Simulation summary

crystal; symmetry; experiment; theory; remark; theoretical E_gap [eV]
ordered Mg0.2Hg0.8Se; I-4m2; -; DFT-HSE06; -; 0.4
AlCuTa; Amm2; -; DFT-r2SCAN; -; 0.0
TbSb3Se6; P21/m; -; DFT-HSE06; 4f levels left out; 1.0
As2Ba3Cr2O5Sc2; I4/mmm; -; DFT-HSE06; -; 0.0
Cr8Ru; I4/mmm; -; r2SCAN+rVV10; -; 0.0
O4Pr2Pt; Cmce; -; DFT-HSE06; 4f levels left out; 2.0
HgRb4Se3; Cc; -; DFT-HSE06; -; 2.5
O13P4Y2; C222_1; -; DD-r2SCANH with spin-orbit coupling; -; 9.9
CdZn2Te3; Cc; -; G0W0 with spin-orbit coupling; -; 2.0
Ir7Ru; Fm-3m; -; DFT-r2SCAN; -; 0.0
Rb4B9S9; P-1; -; DFT-HSE06; -; 4.1
La2NbO5; Pnma; -; DFT-HSE06; -; 1.5
In2GeTe4; I-4; -; HSEsol; -; 1.0
Cu4La3Sb4; Immm; -; DFT-r2SCAN; -; 0.0
Ag2BGaSe4; I-4; -; an optimally tuned hybrid with spin-orbit coupling; -; 2.2
YLF (F4LiY); -; optical gap = 10.7 eV (single crystal, reflection spectra); DFT-HSE06; -; 10.4
Ti2RuIr; Fm-3m; -; r2SCAN+rVV10; -; 0.0
AlSiTe3; P-31m; -; G0W0 with spin-orbit coupling; -; 1.6
C3NSi28; I-43m; -; B3LYP; -; 0.0
Co15Fe2La2; R-3m; -; DFT-r2SCAN; -; 0.0
CuTe4Y5; I4/m; -; DFT-HSE06; -; 0.0
Zr2TaOs5B2; P4/mbm; -; DFT-r2SCAN; -; 0.0
Ca2ZrO4; Pbca; -; DD-r2SCANH with spin-orbit coupling; -; 6.8
ordered Mg0.4Cd0.6Te0.2S0.8; I-4m2; -; DFT-HSE06; -; 1.8